First-principles data

formula  symmetry  case  method  calculated band gap Eg [eV]
TiW2O7  P-1  -  HSE06+D3  0.24
Au2SbSe3  C2/m  spin-unpolarized  r2SCAN+rVV10  0.35
Al3NbO6  C2/m  -  r2SCAN  0.77
(NH4)2K3Al4TaF22  P1  -  HSE06  6.68
cubic CsFeO2  -  -  HSE06  4.98
ZrC2N4  R3c  -  r2SCAN+rVV10  2.27
Ba2ScCrN4  Cmcm  -  r2SCAN  0.00
TeSeO  P1  -  r2SCAN+rVV10  1.17